| Crystal | Space group | Case | Theory | Remark | Enthalpy of formation [eV atom⁻¹] |
|---|---|---|---|---|---|
| ReTe2 | No. 160 | - | rev-vdW-DF2 | - | 0.21 |
| Bi4I4SSe3 | No. 6 | - | PET-MAD-S 1.6+D3(BJ) (machine-learned potential) | - | -0.63 |
| PtS4Sn | No. 10 | - | LDA | doubtful: it includes the strain energy of another functional's geometry | -0.55 |
| GaIn5Sb6 | No. 8 | - | PBE | - | -0.12 |
| ZrSeN2S | I-4m2 | - | PET-MAD-S 1.6 (machine-learned potential) | - | -0.16 |
| cubic Laves phase Fe2Lu | - | spins ferromagnetic | SCAN | doubtful: it includes the strain energy of another functional's geometry | -0.11 |
| C2GaV | No. 156 | - | PBE | doubtful | 0.48 |
| Al2AsP | No. 160 | - | MACE-MPA-0+D3(BJ) (machine-learned potential) | - | -0.50 |
| Ag2ClCu2P | No. 99 | - | LDA | - | 0.03 |
| gamma-Au5Zn8 | I-43m | - | PET-OMat-S (machine-learned potential) | - | -0.18 |
| MoSe3Te5W3 | No. 6 | - | PET-OMat-S (machine-learned potential) | doubtful: it includes the strain energy of another functional's geometry | -0.26 |
| N2TaW | No. 25 | Pmm2 order with 33% unlike pairs | r²SCAN | doubtful: it includes the strain energy of another functional's geometry | -0.77 |